formula & symmetry & case & method & remark & formation enthalpy [eV per atom] & experimental value \\
\hline
ordered Hg$_{0.375}$Zn$_{0.625}$S & Pm & - & DFT-LDA & - & -0.6 & - \\
ordered Ge$_{1.5}$Sn$_{1.5}$N$_{4}$ & P$\bar{6}$ & - & DFT (PBE) & - & 0.2 & - \\
Al2H3P3O9 & P63/m & - & PBE+D3 & doubtful: it includes the strain energy of another functional's geometry & -2.1 & - \\
Ge$_{2}$Si & C2/m & - & PET-OMAD-S (machine-learned potential) & - & 0.0 & - \\
PdAuSn$_{8}$ & C222 & - & vdW-DF-cx & doubtful: it includes the strain energy of another functional's geometry & -0.2 & - \\
ordered InTe$_{0.5}$Se$_{0.5}$ & P3m1 & isolated sheet, 1L & rev-vdW-DF2 & - & -0.3 & - \\
ordered PbS$_{0.75}$Se$_{0.25}$ & Pmmm & - & SevenNet-0 (machine-learned potential) & - & -0.5 & - \\
HfSnPt2S8 & C2/m & - & rev-vdW-DF2 & doubtful: it includes the strain energy of another functional's geometry & -0.7 & - \\
MgCdZn2SeTe3 & Pm & - & PET-OMAD-S+D3(BJ) (machine-learned potential) & - & -0.5 & - \\
Cs$_{2}$LiVO$_{4}$ & Cmc2$_{1}$ & - & DFT (PBEsol) & - & -2.3 & - \\
ZrSnS$_{4}$ & P2/m & isolated sheet, 1L & TPSS & doubtful: it includes the strain energy of another functional's geometry & -1.0 & - \\
α-GeSe & Pnma & sheet, 1 layer & rev-vdW-DF2 & - & -0.1 & - \\
ordered W$_{0.5}$Mo$_{0.5}$O$_{3}$ & P4mm & - & DFT (PBEsol) & - & -2.1 & - \\
NbWS$_{4}$ & Cm & isolated sheet, 1L & PBE+rVV10L & doubtful: it includes the strain energy of another functional's geometry & -0.9 & - \\
ordered Sc$_{0.5}$In$_{0.125}$Al$_{0.25}$Ga$_{0.125}$N & P2/m & - & DFT (PBE) & doubtful: it includes the strain energy of another functional's geometry & -1.3 & - \\
β-GaSe & P63/mmc & - & DFT-LDA & - & -0.6 & GaSe (phase not stated): formation enthalpy = -158.99 kJ/mol (298 K) \\
ScCdSn & P$\bar{6}$2m & - & r2SCAN meta-GGA & doubtful: it includes the strain energy of another functional's geometry & -0.3 & - \\
Ag$_{4}$In$_{3}$Sn & Pmm2 & - & PET-OMat-S (machine-learned potential) & - & 0.0 & - \\
BiCrS$_{2}$Br$_{2}$ & Pmm2 & isolated sheet, 1L & rev-vdW-DF2 & - & -0.7 & - \\
ZnInAlO4 & Imma & - & DFT (PBEsol) & - & -2.1 & - \\
zincblende gallium antimonide & - & - & DFT (PBEsol) & - & -0.1 & formation enthalpy = -43.9 kJ/mol, or -0.227 eV/atom (zincblende, 300 K) \\
Ti2SiGe & C2/m & - & r2SCAN meta-GGA & - & -0.5 & - \\
ordered Cs$_{0.5}$Rb$_{0.5}$Cl & P$\bar{3}$m1 & - & PET-OMAD-S (machine-learned potential) & - & -2.0 & - \\
SrTiGeO5 & P21/c & - & DFT (PBEsol) & - & -2.7 & - \\